Computed values

4-atom Pd cluster on CH3-covered Si(111) with full coverage of one CH3 on each top-layer Si atom, most stable structure located, not reacted with the substrate / HSE06+D3(BJ)//r2SCAN+rVV10 (remark: the same calculation in r2SCAN+rVV10 missed its lab check; a much lower form may have been missed; rests on an intact structure that is metastable against reacting with the surface) / Eb/n relative to isolated gas-phase atoms (positive = bound): 1.65 eV / ΔE of fission into supported clusters of size 2 and 2: 0.61 eV